Computed values

Calculations on the band of the Si-O stretch of OH bonded to Si (one mode per cell) at the reacting site after the step O-Hf(C5H5)(NMe2)(OH)* + H2O → O-Hf(C5H5)(OH)2* + HNMe2 (earlier: HfCp(NMe2)3 binds at O-H and loses NMe2 as HNMe2, then H2O replaces the grafted group's NMe2 with OH, releasing HNMe2) on hydroxylated α-cristobalite SiO$_2$(101) (single silanols, 4.9 OH/nm²) (lateral cell size 1.6 nm²) with PBEsol (remark: not checked against measurements; the product may have lower forms; rough, from few k-points) yield an IR intensity per cell summed over both in-plane directions of 140 km/mol.